First-principles data

Pd4InAl3 (space group No. 166)
functional: r2SCAN
Pd–Al nearest-neighbor distance: 2.54 angstrom
Pd–In nearest-neighbor distance: 2.75 angstrom